Calculated properties

Q: What does optB86b-vdW give for LuC8 in P6/mmm?
A: The atomic volume is 10.0 Å³/atom.

Q: What does DFT (LDA) give for NbMoPd in P4/nmm (ε_biax = +2% in the (001) plane)?
A: The DOS near EF (about ±0.2 eV) is 0.742 states/eV per atom.

Task: estimate the DFT-HSE06 result for TaNbGe in Fmmm (uniaxially strained by -1% along [001]).
Answer: calculated Eg 0.00 eV

Task: estimate the DFT (LDA) result for TlK2InCl4 in P2/m.
Answer: lowest ω_opt(Γ) (< 0 if imaginary) 31.33 1/cm

Task: estimate the DFT (LDA) result for MoPt2 in Immm (+1.6% biaxial strain in the (100) plane).
Answer: DOS near EF (about ±0.2 eV) 0.620 states/eV per atom, Fermi velocity averaged over the Fermi surface 5.278 10⁵ m/s, ΔE vs. the undeformed cell 13.81 meV/atom and average of the two in-plane principal stresses (tension taken as positive) 9.382 GPa

Q: What does DFT-HSE06 give for Sc3RhIn2 in P4/mmm?
A: The atomic volume is 20.5 Å³/atom.

Task: estimate the DFT-r2SCAN result for Ga2STe2 in Cc.
Answer: ε(0) 11.2

Q: What does HSEsol give for Al2BP2As in P3m1?
A: The calculated minimum direct band gap is 2.031 eV.